Computed values

With r²SCAN+U, we obtain for ZnMn(CO3)2 in R-3, rhombohedral (at 600 kelvin) an ω at 50% κph accumulation of 91 1/cm and an ω at 90% κph accumulation of 248 1/cm.
With r²SCAN, we obtain for copper gallium sulfide in Pmn21, orthorhombic (at 300 kelvin) an ω at 50% κph accumulation of 36 1/cm and an ω at 90% κph accumulation of 96 1/cm.